Calculated properties

AuCd in P4/mmm, tetragonal | DFT-HSE06 (remark: doubtful: it relaxed to a cell whose proportions differ from the given one's by over 8%) | calculated band gap 0.00 eV
Hf$_{2}$Ti$_{2}$In in Immm, orthorhombic | TPSS | calculated band gap 0.00 eV
BaSrMgTe3 in No. 63 | DD-PBE0 | calculated band gap 2.70 eV
TiNiGe in Pnma, orthorhombic, under uniaxial strain of +2% in the [010] direction | HSE12s | calculated band gap 0.00 eV
Hg$_{4}$SeSPo$_{2}$ in I$\bar{4}$, tetragonal | DFT-PBEsol | calculated band gap 0.00 eV
AgCd$_{2}$Ga in R3m, rhombohedral | SOGGA | calculated band gap 0.00 eV
Pb3C2Ge in Imm2 | DFT-r2SCAN | calculated band gap 0.00 eV
CuTiSn in P6$_{3}$mc, hexagonal | r2SCAN-L | calculated band gap 0.00 eV
Mg$_{2}$ZnO$_{3}$ in P3m1, trigonal, 3 GPa | N12-SX | calculated band gap 3.96 eV
TiMo$_{3}$Si$_{2}$C$_{6}$ in P3m1, trigonal, under uniaxial strain of -1.5% in the [0001] direction | r2SCAN+rVV10 | calculated band gap 0.00 eV
lanthanum yttrium oxide in P$\bar{6}$m2, hexagonal | DD-r2SCANH+SOC | calculated band gap 4.55 eV
ZrZnAg$_{2}$ in I$\bar{4}$m2, tetragonal | optB88-vdW | calculated band gap 0.00 eV
ScPd$_{5}$Al$_{4}$ in P4/mmm, tetragonal | DFT-HSE06 | calculated band gap 0.00 eV
Pb3MgSnS5 in R3m, on the lattice of Pb3CdSnS5 | DFT-HSE06 | calculated band gap 0.70 eV
Ca$_{2}$SeS in R$\bar{3}$m, rhombohedral | DFT (LDA) | calculated band gap 1.95 eV
Nb$_{2}$Mo$_{3}$ in C2/m, monoclinic | DFT-PBEsol | calculated band gap 0.00 eV
indium phosphide in P4$_{2}$/mnm, tetragonal | r2SCANh | calculated band gap 1.68 eV; vs measured: InP (cubic (-43m), F-43m): band gap = 1.35 eV
Mn$_{2}$PtGe in P4/mmm, tetragonal, under uniaxial strain of -1.2% in the [100] direction | HSE12 | calculated band gap 0.00 eV
Na2LiS3 in Cm | evGW@r2SCAN | calculated band gap 4.54 eV
B$_{3}$N$_{2}$As in R32, rhombohedral | SCAN0 | calculated band gap 2.85 eV
Sr$_{2}$HfS$_{4}$ in Pbam, orthorhombic, under uniaxial strain of -0.5% in the [010] direction | DFT-HSE06 | calculated band gap 2.41 eV
β-MoB in Cmcm, +0.8% biaxial strain in the (001) plane | rev-vdW-DF2 | calculated band gap 0.00 eV; vs measured: unstrained MoB (β, Cmcm): band gap = 0 eV (metallic, no gap)
H$_{5}$NBr$_{2}$ in Imm2, orthorhombic, 2 GPa | DD-r2SCANH (remark: doubtful: the step to a band edge, which was taken from another method's bands, may not hold here) | calculated band gap 7.54 eV
CsLuS$_{2}$ in R$\bar{3}$m, rhombohedral | PBEsol+U | calculated band gap 1.83 eV